First-principles data

formula & symmetry & case & theory & remark & result \\
\hline
interstitially incorporated Co in amorphous Na$_{2}$Si$_{2}$O$_{5}$ & - & charge +1, mean over cells' lowest sites & r²SCAN & a learned potential made the glass & Bader partial charge of cobalt 0.73 e; total magnetic moment 2 μB \\
vapor-phase ligand metathesis of Rh(CH$_{2}$CHCH$_{2}$)(CO)$_{2}$ with GeH$_{4}$ giving RhH(CO)$_{2}$ and GeH$_{3}$CH$_{2}$CHCH$_{2}$ & - & - & ωB97M-V//ωB97X-D3(BJ) & - & κ$_{Eckart}$ (highest TS, 100 °C) 1; κ$_{Eckart}$ (highest TS, 200 °C) 1; κ$_{Eckart}$ (highest TS, 300 °C) 1; κ$_{Eckart}$ (highest TS, 400 °C) 1 \\
gaseous NBr3 & - & name: nitrogen tribromide & binary-encounter-Bethe (BEB) theory on G0W0 levels//ωB97X-D3(BJ) & not checked against measurements & electron-impact total ionization cross section (TICS) at 10 eV 0.0215 Å²; electron-impact total ionization cross section (TICS) at 12 eV 0.768 Å²; electron-impact total ionization cross section (TICS) at 15 eV 3.06 Å²; electron-impact total ionization cross section (TICS) at 20 eV 6.64 Å²; electron-impact total ionization cross section (TICS) at 30 eV 11.0 Å²; electron-impact total ionization cross section (TICS) at 50 eV 14.2 Å² \\
gas-phase reaction CoCp2 + SiCl(OSiH3)3 → CoCpCl + Si(OSiH3)3(cyclo[CHCHCHCHCH]) & - & second reactant: a molecular model of a chloride; surface modeled: silica & ωB97M-V//ωB97X-D3(BJ) & not checked against measurements & transition-state enthalpy relative to the free reactants at 298 K for the quartet pathway 119.8 kJ/mol \\
TiN & Fm-3m & in tension along [221], other stresses relaxed & r²SCAN & past the first instability in r2SCAN & lowest vibrational frequency of a small supercell strained 12.5% in tension (rigid translations removed, imaginary shown as negative) -0.95 THz \\
vapor-phase ligand metathesis of ScH$_{2}$Br with BH$_{3}$ giving ScH$_{3}$ and BH$_{2}$Br & - & - & ωB97M-V//ωB97X-D3(BJ) & not checked against measurements & Δ$_{r}$H(298 K) 139.7 kJ/mol; ΔG$_{rxn}$ (100 °C, 1 bar) 140.0 kJ/mol; ΔG$_{rxn}$ (200 °C, 1 bar) 140.1 kJ/mol; ΔG$_{rxn}$ (300 °C, 1 bar) 140.2 kJ/mol; ΔG$_{rxn}$ (400 °C, 1 bar) 140.2 kJ/mol \\
vapor-phase ligand metathesis of SiH$_{3}$OCH$_{3}$ with AlH$_{3}$ giving SiH$_{4}$ and AlH$_{2}$(CH$_{3}$O) & - & - & CCSD(T)//ωB97X-D3(BJ) & not checked against measurements & enthalpy of the singlet transition state relative to the separated reactants at 298 K -44.7 kJ/mol \\
O vacancy near the interface of Al$_{2}$O$_{3}$/SiO$_{2}$ on Si(001) & - & 2.6 Å into the amorphous SiO2 from interface 4, the lower (001) face of Si against SiO2, at a site bonded to 2 Si & HISS & one site in one model; one charge is only metastable; the defect moves or rebonds away from this site; the same calculation in HSE06 missed its lab check & trap energy E$_{T}$ − E$_{V}$ for the +1/0 transition, referenced to the Si valence band -0.36 eV \\